First-principles data

We ran r²SCAN on a near-interface As dangling bond back-bonded to three Ga atoms in HfO2/GaAs(110) (1.3 Å into the GaAs from interface 1, the upper (110) face of GaAs against HfO2, total charge 0, reaction: As• + H2 → As-H + H) (remark: one path at one site in one model; the released atom ends up bonded, not free; an end point may not be fully relaxed; not checked against measurements) and found that its energy of the transition state relative to the neutral passivated site alone and a free H atom is -0.87 eV and its energy of the final state relative to the neutral passivated site alone and a free H atom is -0.88 eV.